Calculated properties

Al2 O5 Zr1 (space group Cmcm) / PET-OMat-S (machine-learned potential) / average volume per atom 11.5 Å^3/atom
ordered Ge$_{0.25}$Si$_{0.75}$ (space group P3m1), -2.4% (0001) biaxial strain / GFN1-xTB (tight binding) (remark: doubtful: the gap is so narrow that the bands may be inverted) / electron band mass 0.43 m_e
Cs2InCuO2 (space group C2/m), on the lattice of Cs2AgCuO2 / r²SCAN / near-Fermi-level density of states (DOS, window half-width ≈ 0.2 eV) 0.233 states/eV per atom
N2 Nb1 V1 (space group Pmm2) / PET-OMat-S (machine-learned potential) (remark: without LO-TO splitting) / highest optical phonon frequency at Γ 654 cm⁻¹
TeCr3O8 (space group Pm) / HSE06 / maximum site-projected spin moment 2.225 Bohr magnetons
monoclinic NaOH (space group P21/m), -1.5% uniaxial strain along [010] / HSE06 / calculated VBM–CBM gap 4.78 eV
Ag1 K1 O6 Ta2 (space group R32) / PBEsol (remark: doubtful) / electron band mass 0.46 m_e
Ag1 Mo1 (space group Cmmm) / MACE-MPA-0 (machine-learned potential) / Voigt–Reuss–Hill shear modulus 45.67 GPa / modulus of elasticity (Hill average) 126.5 GPa / Poisson's ratio (Voigt–Reuss–Hill average) 0.385 / longitudinal sound speed in the polycrystalline material 4.883 km/s / speed of sound (shear waves, polycrystal) 2.114 km/s / θ$_D$ from elastic constants 278.9 K
Nb1 Se6 Ti2 (space group C2/m) / r2SCAN+rVV10 (remark: doubtful: it includes the strain energy of another functional's geometry) / E$_{form}$ -1.16 eV per atom
ordered SnS$_{1.5}$Se$_{0.5}$ (space group P3m1), at 1 gigapascals / PBE+D3(BJ) / a-axis length 3.697 Å / unit-cell edge length c 11.44 Å / density ρ 5.059 g cm⁻³ / mean nearest-neighbor separation 2.606 Å
N1 Rh1 Ru3 (space group Pm$\bar{3}$m) / LDA / density ρ 11.53 g cm⁻³ / mean nearest-neighbor separation 2.126 Å / a-axis length 3.926 Å / mean bond length between the Ru site and its 2 nearest neighbours 1.963 Å
B1 O3 P1 Sr3 (space group P6$_3$/mmc), same cell size and shape as Ba$_3$BPO$_3$ / SevenNet-0 (machine-learned potential) / Voigt–Reuss–Hill shear modulus 15.20 GPa / modulus of elasticity (Hill average) 39.03 GPa / C$_{11}$ 55.14 GPa / C$_{12}$ 26.80 GPa / C$_{13}$ 12.78 GPa / C$_{33}$ 56.86 GPa
ordered GaP$_{0.25}$As$_{0.25}$Sb$_{0.5}$ (space group P3m1), same cell size and shape as In$_4$PAsSb$_2$ / PET-MAD-S 1.6 (machine-learned potential) / bulk modulus B$_0$ 23 GPa
Ag1 Li1 Nb1 O6 Ta1 (space group R3) / PBEsol / density ρ 6.634 g cm⁻³ / mean nearest-neighbor separation 1.985 Å / a-axis length 5.305 Å / unit-cell edge length c 14.93 Å / mean bond length between the Ag site and its 6 nearest neighbours 2.411 Å
ordered W$_{0.25}$Mo$_{0.75}$N (space group Fmm2) / PET-MAD-S 1.6 (machine-learned potential) / E$_{form}$ -0.38 eV per atom
Br3 Rb1 Zr1 (space group P6$_3$/mmc) / AM05 (remark: doubtful: it includes the strain energy of another functional's geometry) / E$_{form}$ -1.41 eV per atom